Formula  Symmetry  Method  Remark  ΔH_mix relative to BaScAgS2Se (Cmcm) and BaScAgS2Te (Cmcm) [meV atom⁻¹]
ordered BaScAgS2Te0.5Se0.5  #38  DFT-PBEsol  doubtful: the cell and its end members may not have kept one structure  7.262